Calculated properties

Ni₂NbHf (space group R3m) | DFT (r2SCAN) | volume per atom: 14.7 A^3/atom
ScLaC₂ (space group P2₁/m) | r2SCAN+rVV10 | volume per atom: 18.2 A^3/atom